Relaxed structures from a DFT study of SiH3SiH2 adsorbed on Si-terminated tetragonal MoSi2(112) precovered with 5.6 I per nm²

They can include metastable forms and reference structures, such as a clean host or a free molecule. Learned potentials proposed many of the starting structures, and made any amorphous part.

A slab (H5I7Mo24Si62), relaxed in rev-vdW-DF2 with the first 48 atoms held:
98
Lattice="12.8556 0 0 -3.222 9.6417 0 0 0 27.5" pbc="T T F"
Si 3.178 3.18 6
Si 9.606 3.18 6
Si -0.039 6.394 6
Si 6.389 6.394 6
Si 3.172 9.608 6
Si 9.6 9.608 6
Si 5.609 2.397 6.673
Si 12.036 2.397 6.673
Si 2.392 5.611 6.673
Si 8.82 5.611 6.673
Si -0.825 8.825 6.673
Si 5.603 8.825 6.673
Mo 1.581 1.583 7.321
Mo 8.009 1.583 7.321
Mo 4.793 4.797 7.321
Mo 11.22 4.797 7.321
Mo 1.576 8.011 7.321
Mo 8.004 8.011 7.321
Si 3.982 0.769 7.968
Si 10.41 0.769 7.968
Si 0.765 3.983 7.968
Si 7.193 3.983 7.968
Si 3.977 7.197 7.968
Si 10.404 7.197 7.968
Si 3.196 3.199 8.641
Si 9.624 3.199 8.641
Si -0.02 6.413 8.641
Si 6.407 6.413 8.641
Si 3.191 9.627 8.641
Si 9.619 9.627 8.641
Mo 5.597 2.385 9.289
Mo 12.024 2.385 9.289
Mo 2.38 5.599 9.289
Mo 8.808 5.599 9.289
Mo -0.836 8.813 9.289
Mo 5.591 8.813 9.289
Si 1.57 1.571 9.937
Si 7.997 1.571 9.937
Si 4.781 4.785 9.937
Si 11.209 4.785 9.937
Si 1.564 7.999 9.937
Si 7.992 7.999 9.937
Si 4 0.787 10.609
Si 10.428 0.787 10.609
Si 0.784 4.001 10.609
Si 7.212 4.001 10.609
Si 3.995 7.215 10.609
Si 10.423 7.215 10.609
Mo 3.191 3.201 11.283
Mo 9.615 3.174 11.262
Mo -0.045 6.422 11.281
Mo 6.416 6.412 11.262
Mo 3.19 9.613 11.252
Mo 9.614 9.632 11.262
Si 5.63 2.389 11.868
Si 12.032 2.414 11.903
Si 8.883 5.547 11.874
Si -0.834 8.823 11.883
Si 5.554 8.875 11.869
Si 2.369 5.59 11.975
Si 4.788 4.811 12.528
Si 8.096 8.1 12.496
Si 1.561 8.056 12.558
Si 8.008 1.569 12.728
Si 1.583 1.606 12.767
Si 11.192 4.779 12.8
Mo 4.039 0.768 13.108
Mo 10.44 0.805 13.241
Mo 0.732 3.996 13.153
Mo 7.193 4.022 13.172
Mo 4.031 7.215 13.17
Mo -2.396 7.255 13.263
Si 12.802 0.079 13.849
Si 3.479 3.047 13.822
Si -0.037 6.377 13.845
Si 3.162 9.518 13.848
Si 9.496 3.229 13.871
Si 8.034 6.236 14.053
Si 6.234 8.056 14.06
Si 5.97 2.151 14.503
Si 11.79 2.764 14.523
Si -0.973 9.256 14.467
Si 5.619 5.643 14.595
Si 2.153 6.845 14.738
I 2.062 3.926 15.763
I 9.654 0.102 16.019
I 9.616 6.655 16.023
Si 11.429 3.241 16.834
I 1.954 0.08 16.944
I 5.969 1.91 17.003
H 9.937 3.303 17.008
H -0.912 4.65 16.956
I 5.552 5.73 17.093
I 1.902 7.527 17.126
H 11.964 0.658 18.733
Si -0.627 2.124 18.746
H 0.825 2.381 18.973
H 11.464 2.735 19.881

A slab (H5I7Mo24Si62), relaxed in rev-vdW-DF2 with the first 48 atoms held:
98
Lattice="12.8556 0 0 -3.222 9.6417 0 0 0 27.5" pbc="T T F"
Si 3.178 3.18 6
Si 9.606 3.18 6
Si -0.039 6.394 6
Si 6.389 6.394 6
Si 3.172 9.608 6
Si 9.6 9.608 6
Si 5.609 2.397 6.673
Si 12.036 2.397 6.673
Si 2.392 5.611 6.673
Si 8.82 5.611 6.673
Si -0.825 8.825 6.673
Si 5.603 8.825 6.673
Mo 1.581 1.583 7.321
Mo 8.009 1.583 7.321
Mo 4.793 4.797 7.321
Mo 11.22 4.797 7.321
Mo 1.576 8.011 7.321
Mo 8.004 8.011 7.321
Si 3.982 0.769 7.968
Si 10.41 0.769 7.968
Si 0.765 3.983 7.968
Si 7.193 3.983 7.968
Si 3.977 7.197 7.968
Si 10.404 7.197 7.968
Si 3.196 3.199 8.641
Si 9.624 3.199 8.641
Si -0.02 6.413 8.641
Si 6.407 6.413 8.641
Si 3.191 9.627 8.641
Si 9.619 9.627 8.641
Mo 5.597 2.385 9.289
Mo 12.024 2.385 9.289
Mo 2.38 5.599 9.289
Mo 8.808 5.599 9.289
Mo -0.836 8.813 9.289
Mo 5.591 8.813 9.289
Si 1.57 1.571 9.937
Si 7.997 1.571 9.937
Si 4.781 4.785 9.937
Si 11.209 4.785 9.937
Si 1.564 7.999 9.937
Si 7.992 7.999 9.937
Si 4 0.787 10.609
Si 10.428 0.787 10.609
Si 0.784 4.001 10.609
Si 7.212 4.001 10.609
Si 3.995 7.215 10.609
Si 10.423 7.215 10.609
Mo 3.192 3.194 11.233
Mo 3.194 9.601 11.24
Mo 9.605 3.213 11.275
Mo -0.039 6.409 11.265
Mo 6.391 6.382 11.263
Mo 9.639 9.605 11.273
Si 8.794 5.662 11.824
Si 5.57 2.4 11.881
Si 12.05 2.393 11.866
Si 2.349 5.646 11.85
Si -0.817 8.826 11.884
Si 5.619 8.802 11.858
Si 1.642 1.596 12.633
Si 4.897 4.737 12.624
Si 8.017 1.551 12.676
Si -1.576 4.767 12.683
Si 1.577 7.987 12.703
Si 8.03 7.986 12.826
Mo 4.051 0.792 13.145
Mo 10.451 0.781 13.094
Mo 0.793 3.976 13.153
Mo 4.04 7.252 13.231
Mo 7.24 3.995 13.266
Mo -2.39 7.258 13.26
Si 3.231 9.532 13.772
Si -3.204 9.633 13.847
Si 9.649 2.955 13.895
Si 0.027 6.277 13.893
Si 6.407 6.393 13.909
Si 2.974 4.958 14.047
Si 9.256 5.206 14.169
Si 5.99 2.078 14.442
Si -0.635 2.288 14.483
Si 2.919 2.656 14.479
Si -0.324 8.611 14.479
Si 5.949 8.77 14.452
H 6.248 6.183 15.642
Si 6.474 4.576 15.684
I 3.147 6.696 15.948
H 5.029 4.284 15.958
I 9.84 6.674 16.102
I 6.308 1.502 16.905
I 11.561 2.584 16.911
I 2.525 2.747 16.971
I -0.152 8.56 17.008
I 6.217 8.757 16.953
Si 7.449 4.645 17.855
H 8.678 3.81 17.965
H 7.772 6.054 18.237
H 6.382 4.161 18.779

A slab (H5I7Mo24Si62), relaxed in rev-vdW-DF2 with the first 48 atoms held:
98
Lattice="12.8556 0 0 -3.222 9.6417 0 0 0 27.5" pbc="T T F"
Si 3.178 3.18 6
Si 9.606 3.18 6
Si -0.039 6.394 6
Si 6.389 6.394 6
Si 3.172 9.608 6
Si 9.6 9.608 6
Si 5.609 2.397 6.673
Si 12.036 2.397 6.673
Si 2.392 5.611 6.673
Si 8.82 5.611 6.673
Si -0.825 8.825 6.673
Si 5.603 8.825 6.673
Mo 1.581 1.583 7.321
Mo 8.009 1.583 7.321
Mo 4.793 4.797 7.321
Mo 11.22 4.797 7.321
Mo 1.576 8.011 7.321
Mo 8.004 8.011 7.321
Si 3.982 0.769 7.968
Si 10.41 0.769 7.968
Si 0.765 3.983 7.968
Si 7.193 3.983 7.968
Si 3.977 7.197 7.968
Si 10.404 7.197 7.968
Si 3.196 3.199 8.641
Si 9.624 3.199 8.641
Si -0.02 6.413 8.641
Si 6.407 6.413 8.641
Si 3.191 9.627 8.641
Si 9.619 9.627 8.641
Mo 5.597 2.385 9.289
Mo 12.024 2.385 9.289
Mo 2.38 5.599 9.289
Mo 8.808 5.599 9.289
Mo -0.836 8.813 9.289
Mo 5.591 8.813 9.289
Si 1.57 1.571 9.937
Si 7.997 1.571 9.937
Si 4.781 4.785 9.937
Si 11.209 4.785 9.937
Si 1.564 7.999 9.937
Si 7.992 7.999 9.937
Si 4 0.787 10.609
Si 10.428 0.787 10.609
Si 0.784 4.001 10.609
Si 7.212 4.001 10.609
Si 3.995 7.215 10.609
Si 10.423 7.215 10.609
Mo 3.175 9.628 11.248
Mo 9.632 9.626 11.246
Mo 3.2 3.177 11.28
Mo 9.606 3.192 11.258
Mo -0.011 6.418 11.254
Mo 6.405 6.392 11.262
Si 5.541 2.445 11.868
Si 12.054 2.391 11.854
Si 2.41 5.617 11.875
Si 8.81 5.611 11.866
Si -0.824 8.829 11.872
Si 5.583 8.818 11.915
Si 8.166 1.527 12.586
Si 1.609 8.045 12.606
Si 1.586 1.563 12.721
Si 11.225 4.781 12.732
Si 8.011 8.006 12.746
Si 4.828 4.809 12.774
Mo 10.487 0.786 13.127
Mo 0.77 4.011 13.095
Mo 10.439 7.206 13.102
Mo 7.271 4.046 13.235
Mo 4.003 7.222 13.168
Mo 4.005 0.715 13.28
Si 9.693 3.111 13.847
Si 3.073 3.423 13.827
Si -0.015 6.351 13.819
Si 6.436 6.374 13.839
Si 9.64 9.557 13.841
Si 6.3 1.695 13.989
Si 9.195 5.495 14.446
Si -0.611 2.321 14.454
Si 2.327 5.738 14.52
Si -0.753 8.629 14.49
Si 5.894 8.648 14.509
Si 2.938 9.067 14.509
I 3.406 1.927 15.828
I 6.821 3.256 15.976
H 8.026 8.774 16.591
Si 6.533 8.791 16.786
I -0.641 2.373 16.957
I 2.234 5.366 17.003
I 9.354 5.522 16.957
I -0.999 8.435 16.995
I 2.891 9.144 17.042
H 9.376 0.498 17.307
H 5.66 5.809 17.535
Si 5.96 7.065 18.284
H 4.781 7.428 19.123
H 7.125 6.814 19.189

A slab (H5I7Mo24Si62), relaxed in rev-vdW-DF2 with the first 48 atoms held:
98
Lattice="12.8556 0 0 -3.222 9.6417 0 0 0 27.5" pbc="T T F"
Si 3.178 3.18 6
Si 9.606 3.18 6
Si -0.039 6.394 6
Si 6.389 6.394 6
Si 3.172 9.608 6
Si 9.6 9.608 6
Si 5.609 2.397 6.673
Si 12.036 2.397 6.673
Si 2.392 5.611 6.673
Si 8.82 5.611 6.673
Si -0.825 8.825 6.673
Si 5.603 8.825 6.673
Mo 1.581 1.583 7.321
Mo 8.009 1.583 7.321
Mo 4.793 4.797 7.321
Mo 11.22 4.797 7.321
Mo 1.576 8.011 7.321
Mo 8.004 8.011 7.321
Si 3.982 0.769 7.968
Si 10.41 0.769 7.968
Si 0.765 3.983 7.968
Si 7.193 3.983 7.968
Si 3.977 7.197 7.968
Si 10.404 7.197 7.968
Si 3.196 3.199 8.641
Si 9.624 3.199 8.641
Si -0.02 6.413 8.641
Si 6.407 6.413 8.641
Si 3.191 9.627 8.641
Si 9.619 9.627 8.641
Mo 5.597 2.385 9.289
Mo 12.024 2.385 9.289
Mo 2.38 5.599 9.289
Mo 8.808 5.599 9.289
Mo -0.836 8.813 9.289
Mo 5.591 8.813 9.289
Si 1.57 1.571 9.937
Si 7.997 1.571 9.937
Si 4.781 4.785 9.937
Si 11.209 4.785 9.937
Si 1.564 7.999 9.937
Si 7.992 7.999 9.937
Si 4 0.787 10.609
Si 10.428 0.787 10.609
Si 0.784 4.001 10.609
Si 7.212 4.001 10.609
Si 3.995 7.215 10.609
Si 10.423 7.215 10.609
Mo 3.188 9.636 11.246
Mo 9.609 9.623 11.227
Mo 3.179 3.204 11.261
Mo 9.629 3.199 11.272
Mo -0.019 6.38 11.274
Mo 6.424 6.404 11.318
Si 5.628 2.409 11.862
Si 11.987 2.42 11.853
Si 2.392 5.603 11.86
Si -0.861 8.842 11.885
Si 5.59 8.852 11.875
Si 8.818 5.592 11.995
Si 1.68 1.538 12.615
Si -1.561 4.759 12.629
Si 8.088 8.063 12.624
Si 8.004 1.583 12.692
Si 1.554 8.009 12.71
Si 4.811 4.816 12.762
Mo 4.029 0.797 13.118
Mo 10.412 0.799 13.146
Mo 3.947 7.247 13.087
Mo 7.211 3.925 13.174
Mo -2.366 7.215 13.153
Mo 0.85 4.02 13.262
Si 3.246 3.154 13.826
Si 6.241 6.897 13.825
Si 3.133 9.572 13.825
Si 9.59 3.098 13.907
Si 0.014 6.367 13.851
Si -0.25 1.692 14.046
Si 5.635 2.364 14.471
Si 2.671 5.596 14.455
Si -0.465 8.68 14.475
Si 9.36 9.029 14.476
Si 5.414 9.163 14.594
Si 9.954 5.364 14.709
I 7.067 5.372 15.681
I 0.492 3.073 16.04
H 8.703 2.624 16.504
I 8.693 8.88 16.899
Si 5.015 9.215 16.94
I 5.295 2.373 16.978
I 2.833 5.745 16.956
I -0.2 8.711 16.955
H 3.531 9.063 17.079
I 10.549 5.297 17.157
Si 8.912 1.707 17.671
H 5.666 8.082 17.669
H 10.355 1.749 18.042
H 8.103 2.2 18.825

A slab (I7Mo24Si60), relaxed in rev-vdW-DF2 with the first 48 atoms held:
91
Lattice="12.8556 0 0 -3.222 9.6417 0 0 0 27.5" pbc="T T F"
Si 3.178 3.18 6
Si 9.606 3.18 6
Si -0.039 6.394 6
Si 6.389 6.394 6
Si 3.172 9.608 6
Si 9.6 9.608 6
Si 5.609 2.397 6.673
Si 12.036 2.397 6.673
Si 2.392 5.611 6.673
Si 8.82 5.611 6.673
Si -0.825 8.825 6.673
Si 5.603 8.825 6.673
Mo 1.581 1.583 7.321
Mo 8.009 1.583 7.321
Mo 4.793 4.797 7.321
Mo 11.22 4.797 7.321
Mo 1.576 8.011 7.321
Mo 8.004 8.011 7.321
Si 3.982 0.769 7.968
Si 10.41 0.769 7.968
Si 0.765 3.983 7.968
Si 7.193 3.983 7.968
Si 3.977 7.197 7.968
Si 10.404 7.197 7.968
Si 3.196 3.199 8.641
Si 9.624 3.199 8.641
Si -0.02 6.413 8.641
Si 6.407 6.413 8.641
Si 3.191 9.627 8.641
Si 9.619 9.627 8.641
Mo 5.597 2.385 9.289
Mo 12.024 2.385 9.289
Mo 2.38 5.599 9.289
Mo 8.808 5.599 9.289
Mo -0.836 8.813 9.289
Mo 5.591 8.813 9.289
Si 1.57 1.571 9.937
Si 7.997 1.571 9.937
Si 4.781 4.785 9.937
Si 11.209 4.785 9.937
Si 1.564 7.999 9.937
Si 7.992 7.999 9.937
Si 4 0.787 10.609
Si 10.428 0.787 10.609
Si 0.784 4.001 10.609
Si 7.212 4.001 10.609
Si 3.995 7.215 10.609
Si 10.423 7.215 10.609
Mo 3.181 3.203 11.285
Mo 9.622 3.18 11.291
Mo -0.05 6.41 11.282
Mo 6.417 6.414 11.272
Mo 3.188 9.612 11.257
Mo 9.613 9.625 11.253
Si -0.784 2.381 11.853
Si 5.624 2.388 11.87
Si 8.861 5.554 11.88
Si -0.836 8.827 11.889
Si 5.556 8.869 11.866
Si 2.371 5.598 11.963
Si 4.778 4.814 12.546
Si 8.081 8.098 12.497
Si 1.562 8.056 12.57
Si 8.004 1.56 12.727
Si 11.193 4.844 12.685
Si 1.586 1.603 12.784
Mo 4.034 0.769 13.118
Mo 10.446 0.789 13.214
Mo 0.746 4.008 13.176
Mo 7.18 4.024 13.177
Mo 4.028 7.224 13.176
Mo -2.392 7.253 13.259
Si 12.797 0.049 13.837
Si 3.483 3.05 13.83
Si -0.029 6.389 13.842
Si 9.418 3.229 13.936
Si 3.166 9.532 13.853
Si 8.027 6.248 14.065
Si 6.224 8.101 14.099
Si 11.708 2.833 14.247
Si 5.957 2.161 14.513
Si -0.995 9.291 14.499
Si 5.625 5.676 14.606
Si 2.159 6.846 14.752
I 2.098 3.988 15.785
I 9.725 6.492 16.011
I 9.734 0.172 16.065
I 1.764 0.184 16.956
I 5.912 1.942 17.01
I 5.534 5.784 17.105
I 1.801 7.602 17.108
